{"formula": "amorphous Si₄O₅N₂ network", "case": "reaction Si-N + HBr → Si-Br + H-N of one molecule with one Si-N bond, 3 typical bonds, averaged", "xc": "PBE0-D3(BJ) on r2SCAN+rVV10 geometries", "remark": "barely checked against measurements; a learned potential made the glass; probably about 0.2 eV too low, to judge by coupled cluster on molecules; many such bonds gave no path; at some sites the attacked bond doesn't fully break", "transition-state energy relative to the gas-phase molecule and pristine glass [eV]": 1.62, "transition-state energy above the molecule's lowest state beside the bond [eV]": 1.66}
{"formula": "amorphous ZnSnO₃ network", "case": "reaction Sn-O + NH3 → Sn-NH2 + H-O of one molecule with one Sn-O bond, for cleavage of an individual 1.96 Å Sn–O bond chosen for a low-lying transition state, target Sn bearing 5 O, departing O shared by 1 Sn and 2 Zn at 110° and 112° to that bond", "xc": "r2SCAN on r2SCAN+rVV10 geometries", "remark": "barely checked against measurements; a learned potential made the glass; other bonds change too; probably about 0.2 eV too low, to judge by coupled cluster on molecules; the search is unsure in glasses with a metal; the attacked bond doesn't fully break; includes a lasting rearrangement of the glass; a higher saddle may lie on the way", "transition-state energy relative to the gas-phase molecule and pristine glass [eV]": 1.36}
{"formula": "Cl-covered Ge(001)-2×1", "case": "reaction SiH2(g) + Cl* → SiH2Cl* (insertion in a surface bond) at a surface Ge atom, 2.56 nm² cell", "xc": "r2SCAN+rVV10", "remark": "not checked against measurements; a barrierless path may exist; a lower path may exist; a structure isn't fully relaxed; other bonds change too", "E_TS relative to separated reactants [eV]": -1.00}
{"formula": "(0001) surface of GaN with an F : top-Ga ratio of 3 : 4", "case": "ligand transfer F* + AlCl(CH3)2 → CH3* + AlFCl(CH3), which hands CH3 to a top Ga atom (originally bonded to 3 N and 3 F), A = 1.40 nm² per surface cell", "xc": "r2SCAN+rVV10", "remark": "this method missed its lab check on barriers; a barrierless path may exist; a bond has opened before the start, over an unknown barrier; the polar slab has an unscreened field", "transition state energy with respect to the separated reactants [eV]": -2.95, "E_a,rev (from the adsorbed products) [eV]": 1.52}
{"formula": "amorphous porous organosilicate (SiCOH) with a 2:3 molar ratio of methyl groups to silicon (Si₂₇C₁₈O₄₅H₅₄ structural model)", "case": "reaction Si-CH3 + H2S → Si-SH + CH4 of one molecule with one Si-CH3 bond, site selected as typical, Si–C distance 1.84 Å, first shell of 3 O and 1 C for the attacked Si, 3 H and 1 Si for the leaving C, Si–C–neighbor angles 110°, 111°, 111°", "xc": "r2SCAN on r2SCAN+rVV10 geometries", "remark": "barely checked against measurements; the glass is a bond-switching model; probably about 0.2 eV too low, to judge by coupled cluster on molecules", "transition-state energy relative to the gas-phase molecule and pristine glass [eV]": 2.42, "transition-state energy above the molecule's lowest state beside the bond [eV]": 2.61}
{"formula": "adsorbate-free GaN(10-10) with one Mg incorporated in the top layer at the closest like site not bonded to the reaction center", "case": "reaction NH3(g) → NH2* + H* (dissociative adsorption; NH2 goes to the Ga atom and H to the N atom) at two bonded surface atoms (bare Ga and bare N), lateral cell area of 1.32 nm²", "xc": "HSE06-D3(BJ)//r2SCAN+rVV10", "remark": "r2SCAN+rVV10 missed its lab check on barriers", "E_TS relative to separated reactants [eV]": -0.67, "E_a,rev [eV]": 1.68}
{"formula": "amorphous GeSe network", "case": "reaction Ge-Ge + HCl → Ge-Cl + H-Ge of one molecule with one Ge-Ge bond, single Ge–Ge bond (2.58 Å) chosen for a low TS energy, attacked Ge with 3 Se and 1 Ge neighbours, leaving Ge with 1 Se and 2 Ge neighbours at angles of 93° and 97° to the bond", "xc": "rev-vdW-DF2 on r2SCAN+rVV10 geometries", "remark": "barely checked against measurements; a learned potential made the glass; probably about 0.2 eV too low, to judge by coupled cluster on molecules; the attacked bond doesn't fully break", "transition-state energy relative to the gas-phase molecule and pristine glass [eV]": 0.87, "transition-state energy above the molecule's lowest state beside the bond [eV]": 0.65}
{"formula": "amorphous Si₄₄O₆₆ (SiOₓ, x = 1.5)", "case": "reaction Si-Si + HCl → Si-Cl + H-Si of one molecule with one Si-Si bond, 3 typical bonds, averaged", "xc": "r2SCAN on r2SCAN+rVV10 geometries", "remark": "barely checked against measurements; the glass is a bond-switching model; probably about 0.2 eV too low, to judge by coupled cluster on molecules; many such bonds gave no path", "transition-state energy relative to the gas-phase molecule and pristine glass [eV]": 1.92, "transition-state energy above the molecule's lowest state beside the bond [eV]": 1.55}
{"formula": "α-cristobalite SiO2(101) with 4.9 single silanols per nm²", "case": "reaction O-W(NtBu)2(NMe2)* + O3 → O-W(NtBu)2(NMeCH2-OOOH)* (oxidant's insertion; following O-H* + W(NtBu)2(NMe2)2 → O-W(NtBu)2(NMe2)* + HNMe2; the grafted W is bonded to one O of the surface), 1.63 nm² cell", "xc": "RPBE//r2SCAN+rVV10", "remark": "not checked against measurements; a higher saddle may lie on the way; a lower path may exist; one determinant describes ozone poorly", "E_TS relative to separated reactants [eV]": 0.16, "E_a,rev [eV]": 1.30}
{"formula": "amorphous GeS₂ network", "case": "reaction Ge-S + HCl → Ge-Cl + H-S of one molecule with one Ge-S bond, for one representative 2.21 Å Ge–S bond, attacked Ge coordinated by 4 S, leaving S by 2 Ge, Ge–S–Ge angle 98°", "xc": "PBE0-D3(BJ) on r2SCAN+rVV10 geometries", "remark": "barely checked against measurements; a learned potential made the glass; probably about 0.2 eV too low, to judge by coupled cluster on molecules; leaves out any barrier to the bond's final parting", "transition-state energy relative to the gas-phase molecule and pristine glass [eV]": 1.17, "transition-state energy above the molecule's lowest state beside the bond [eV]": 1.01}
{"formula": "SiN:H (Si-rich, amorphous, H content 13 at.%, model Si₅₂N₅₆H₁₆)", "case": "reaction Si-N + HCl → Si-Cl + H-N of one molecule with one Si-N bond, at one 1.76 Å bond selected for its low-energy transition state, attacked Si coordinated to 3 N and 1 Si, leaving N to 3 Si at 106° and 117° to that bond", "xc": "PBE0-D3(BJ) on r2SCAN+rVV10 geometries", "remark": "barely checked against measurements; the glass is a bond-switching model; probably about 0.2 eV too low, to judge by coupled cluster on molecules; the highest of 2 saddles; the attacked bond doesn't fully break", "transition-state energy relative to the gas-phase molecule and pristine glass [eV]": -0.25, "transition-state energy above the molecule's lowest state beside the bond [eV]": 0.22}
{"formula": "Si₃N₄(0001) (beta phase) with surface concentrations of 6.0 × 10¹⁴ F/cm² and 6.0 × 10¹⁴ NH/cm²", "case": "etch step (*N)SiF3 + Cl(g) → *N• + SiClF3(g) (Cl• breaking the last Si-N back bond, from the Si side; once the site has reacted with 2 HF), A = 1.50 nm² per surface cell", "xc": "RPBE//r2SCAN+rVV10", "remark": "r2SCAN+rVV10 missed its lab check on barriers; semilocal DFT tends to lower or remove radicals' barriers; without the halogen atom's spin-orbit coupling", "transition state energy with respect to the separated reactants [eV]": 0.11}
{"formula": "amorphous As₂Se₃ network", "case": "reaction As-As + HF → As-F + H-As of one molecule with one As-As bond, 3 typical bonds, averaged", "xc": "r2SCAN+rVV10", "remark": "barely checked against measurements; a learned potential made the glass; probably about 0.2 eV too low, to judge by coupled cluster on molecules; at some sites a higher saddle may lie on the way", "transition-state energy relative to the gas-phase molecule and pristine glass [eV]": 1.46, "transition-state energy above the molecule's lowest state beside the bond [eV]": 1.73}
{"formula": "H-free amorphous silicon oxycarbide with 9 at.% C (Si₄₂C₁₀O₆₄ model)", "case": "reaction Si-O + H2S → Si-SH + H-O of one molecule with one Si-O bond, one site picked for a low-lying TS, d(Si–O) = 1.68 Å, ∠Si–O–Si = 125°, attacked Si bound to 3 O + 1 C, leaving O to 2 Si", "xc": "rev-vdW-DF2 on r2SCAN+rVV10 geometries", "remark": "barely checked against measurements; the glass is a bond-switching model; probably about 0.2 eV too low, to judge by coupled cluster on molecules", "transition-state energy relative to the gas-phase molecule and pristine glass [eV]": 0.44, "transition-state energy above the molecule's lowest state beside the bond [eV]": 0.92}
{"formula": "amorphous TeO₂ network", "case": "reaction Te-O + NH3 → Te-NH2 + H-O of one molecule with one Te-O bond, 3 typical bonds, averaged", "xc": "r2SCAN on r2SCAN+rVV10 geometries", "remark": "barely checked against measurements; a learned potential made the glass; probably about 0.2 eV too low, to judge by coupled cluster on molecules; many such bonds gave no path; at some sites the attacked bond doesn't fully break; at some sites a higher saddle may lie on the way", "transition-state energy relative to the gas-phase molecule and pristine glass [eV]": 1.94}
{"formula": "hydrogenated amorphous silicon, with 10% H (modelled as H12Si108)", "case": "reaction Si-H + NH3 → Si-NH2 + H2 of one molecule with one Si-H bond, mean over 3 typical bonds", "xc": "r2SCAN on r2SCAN+rVV10 geometries", "remark": "barely checked against measurements; a learned potential made the glass; some cells of the glass have a lower form; probably about 0.2 eV too low, to judge by coupled cluster on molecules", "transition-state energy relative to the gas-phase molecule and pristine glass [eV]": 1.50}
{"formula": "hydroxylated wurtzite-structure ZnO(10-10) slab with 3.0 on-top OH, 3.0 bridging OH and 3.0 H₂O per nm²", "case": "reaction O-H* + InMe3 → O-InMe2* + CH4 (first ligand exchange), lateral cell area of 1.34 nm²", "xc": "rev-vdW-DF2//r2SCAN+rVV10", "remark": "r2SCAN+rVV10 missed its lab check on barriers", "E_TS relative to separated reactants [eV]": -0.24, "activation energy of the reverse reaction starting from the adsorbed products [eV]": 1.85}
{"formula": "amorphous LaAlO₃ network", "case": "reaction Al-O + CH3OH → Al-OCH3 + H-O of one molecule with one Al-O bond, lowest identified by screening such bonds", "xc": "r2SCAN on r2SCAN+rVV10 geometries", "remark": "barely checked against measurements; a learned potential made the glass; probably about 0.2 eV too low, to judge by coupled cluster on molecules; the search is unsure in glasses with a metal; the molecule may have easier ways to react; the attacked bond doesn't fully break", "transition-state energy relative to the gas-phase molecule and pristine glass [eV]": 0.96}